Simulation summary

Formula; Symmetry; Case; Theory; Remark; Result
bare, unpassivated (001) surface of the monoclinic polymorph of HfO2; -; "surface O atom (bonded to Hf, and to W of the adsorbate; 1.1 Å above the adsorbate-free surface's top heavy atom) beside intact adsorbed WF6, coverage 0.95 per nm²"; r2SCAN on r2SCAN+rVV10 geometries; "the surface is metastable, as it has a lower form; at best metastable, as a reacted form is lower; a bond of the surface opens"; ground-state Bader charge of O -0.87 e
Au substituting for Ta in amorphous Ta39Al14N47; -; mean over sites; RPBE on r2SCAN geometries; "not checked against measurements; a learned potential made the glass; some hops don't start from their lowest state; sites were chosen for an easy hop of the host's atom"; hopping barrier to a neighbouring vacant Ta site 0.63 eV
platinum dialuminide (PtAl2); Fm-3m; S_i defect, most stable site, S takes a site of Pt and pushes that atom out, S next to 8 Al, host Pt displaced off the lattice sites, S taken from S2 gas; RPBE on rescaled r2SCAN geometries; "not checked against measurements; the lowest interstitial has a host atom off its site, which may take a high barrier to reach; in the undisturbed crystal it would dissolve less, bind to vacancies much more strongly and perhaps move faster"; "E_sol (no ZPE) -0.35 eV; solution energy E_sol with r²SCAN ZPE -0.34 eV"
bare W(110) slab; -; C atom (bonded to 3 C and Ru) of intact adsorbed (2,4-dimethylpentadienyl)(ethylcyclopentadienyl)ruthenium, coverage 0.88 per nm²; r2SCAN+rVV10; partly dissociated, with a bond stretched by over 18%; "d_min(C–C) 1.41 Å; longest C–C bond 1.50 Å; length of the C–Ru bond 2.55 Å; height above the topmost non-hydrogen atom of the adsorbate-free surface 4.4 Å"
disilicon dinitride oxide (Si2N2O); Cmc2_1; Mn_Si defect, net spin 2 μB at charge +1 and 3 μB at charge 0; DFT-HSE06; -; "offset ΔQ of the potential energy curve minima for charge states +1 and 0 1.74 amu^½ Å; largest atom displacement on changing charge state, +1/0 0.28 Å"
amorphous In-Ga-Zn oxide (In:Ga:Zn = 1:1:4); -; O atom (bonded to 1 In and 3 Zn at 1.96 to 2.11 Å), defect-free, quenched sample 6; LAK on r2SCAN geometries; "such values missed their lab check; a learned potential made the glass"; ¹⁷O QCC (C_Q) 3.04 MHz
Si-doped BAs (F-43m, 6.25% of As sites substituted, 2.3×10²¹ cm⁻³); -; periodic array of neutral dopants, at the undoped r2SCAN lattice, no spin-orbit coupling; HSE06 on r2SCAN geometries; not checked against measurements; "carrier group velocity at the Fermi surface divided by that of the pristine host band, corrected for the array's zone folding 1; unfolded-band spectral weight at kF 90 %; Si band character at EF 5.8 %; projected weight of the undoped band on the atom to be replaced, at the Fermi surface 3.4 %"
H-terminated Ge(111) (one H per surface Ge atom); -; etch step (*Ge)SiI3 + HCl(g) → *GeH + SiI3Cl(g) (HCl breaking the last Si-Ge back bond), 1.25 nm² cell; r2SCAN+rVV10; -; "Si-Cl distance at the transition state (a bond that the reaction forms) 2.95 Å; Ge-H distance at the transition state (a bond that the reaction forms) 1.94 Å; chlorine–hydrogen separation in the transition state for the bond that breaks 1.82 Å; silicon–germanium separation in the transition state for the bond that breaks 3.12 Å; lower limit for the imaginary reaction-coordinate frequency of the activated complex 766 1/cm"